Compound, Space group, Method, Result
orthorhombic KNp2Se6, Immm, r2SCAN+rVV10, formation energy per atom -1.4 eV per atom
CsCr5S8, C2/m, r2SCAN, current spin polarization along the optimal direction 0.0 %; maximal altermagnetic spin-splitting energy 0.00 eV; average altermagnetic (AM) splitting of opposite-spin bands 0.000 eV
rhombohedral Fe3SiZr2, R-3m, r2SCAN, cell volume per atom 15 Å3/atom
scheelite SrWO4, I41/a, r2SCAN, ε_elec from r2SCAN 3.34